DFT results

1. InGaNAs (P3m1), (11-20) surface, 3.8 Å film: PBEsol surface formation energy 0.50 J m⁻²